Calculated properties

- Ti2N in P63mc: DFT (r2SCAN) mass density 4.90 g/cm³, formation energy with respect to competing phases 65 meV atom⁻¹, cohesive energy of the solid 6.11 eV/atom, density of states at the Fermi level 0.58 per eV per atom [experiment: Ti2N (P42/mnm): density 4.91 g/cm³ (X-ray density)]